## α-cristobalite SiO2(101) surface with a single-silanol density of 4.9 nm⁻², reaction O-H* + Zr(NMe2)4 → O-Zr(NMe2)3* + HNMe2 (first ligand exchange), 1.63 nm² slab cell
rev-vdW-DF2//r2SCAN+rVV10 results
remark: not checked against measurements
adsorption energy before reaction (negative if bound): -0.97 eV
reaction energy (from the separated reactants to the separated products): -1.57 eV
reaction energy (from the separated reactants to the separated products, at the best site found): -1.72 eV
reaction energy (from the separated reactants to the adsorbed products, before desorption): -2.39 eV
desorption energy of the gaseous product: 0.82 eV

## 3C-carborundum, Si-site Au, neutral defect with 3 unpaired electrons, concentration 1 × 10²⁰ cm⁻³
HSE06 (partly with r2SCAN force constants) + T-matrix and Boltzmann transport results
remark: the same calculation in r2SCAN missed its lab check; leaves out scattering by the defect's spin or reorientation; from a small supercell, whose images affect the defect strongly
mean phonon-defect scattering rate (2 THz): 8.2 ns⁻¹
mean phonon-defect scattering rate (3 THz): 1200 ns⁻¹
mean phonon-defect scattering rate (4 THz): 83 ns⁻¹
mean phonon-defect scattering rate (6 THz): 39 ns⁻¹
mean phonon-defect scattering rate (8 THz): 66 ns⁻¹
mean phonon-defect scattering rate (12 THz): 99 ns⁻¹

## +2 charge state of the peroxide created when holes self-trap in amorphous 10:1:1 In-Ga-Zn oxide, on atoms no more than a few Å from an O site at the VB top that originally had one Zn–O bond of 1.91 Å and In–O bonds of 2.09 and 2.11 Å
HSE06 (relaxed in HSE06) results
remark: a learned potential made the glass; not checked against measurements, and a related check on crystals missed; one site in one model
transition level below conduction band (+2/0): 1.14 eV
transition level above valence band (+2/0): 0.98 eV

## the reaction CH3CHCH* → CH2CHCH* + H* on Cu(111)
harmonic transition-state theory on rev-vdW-DF2 results
remark: this method missed its lab check on barriers
log10 of the forward rate constant in s⁻¹ (200 °C): 1.6
log10 of the forward rate constant in s⁻¹ (300 °C): 3.5
log10 of the forward rate constant in s⁻¹ (400 °C): 4.8
log10 of the backward rate constant in s⁻¹ (300 °C, per site at unit coverages): 7.4

## O_i near the interfaces of HfO2 with a SiO2 interlayer on Si(110), 0.7 Å into the amorphous SiO2 from interface 3, the second interface of SiO2 with HfO2, bonded to 1 Hf + 1 O at charge 0, bonded to 3 Hf at charge -2, Fermi level at the VBM of Si, against O2 molecules
DFT-HSE06 results
remark: one site in one model; a lower state of another sort isn't counted; not checked against measurements
formation energy (charge 0): 1.91 eV
formation energy (charge -1): 0.78 eV

## step in which adsorbed CH3C and adsorbed O react to give adsorbed CH2C and adsorbed OH on Ni(111)
rev-vdW-DF2 results
C-H distance in the transition state (breaking bond): 1.47 Å
H-O distance in the transition state (forming bond): 1.20 Å
magnitude of the transition state's imaginary frequency (rigid slab): 1470 cm-1
net Bader charge on the adsorbate in the transition state: -1.00 e
zero-point correction to the forward barrier: -0.17 eV

## interstitial H near the interface of amorphous HfO2 on amorphous InGa3Zn2O8, 0.9 Å into the amorphous InGa3Zn2O8 from interface 2, bonded to 1 O at charge +1, bonded to 1 Hf + 2 Zn at charge -1
DFT-HSE06 results
remark: one site in one model
net spin moment (charge state +1): 0.00 μB
length of the H atom's shortest bond, to O (charge state +1): 0.983 Å
intrinsic atomic orbital (IAO) charge of the H atom (charge state +1): 0.36 e

## gaseous Si(NMe2), name: (dimethylamido)silicon
r2SCAN-D4//ωB97X-D3(BJ) results
remark: not checked against measurements; a ground state's spin is unsure
adiabatic electron affinity: 0.29 eV
anion vertical detachment energy: 0.47 eV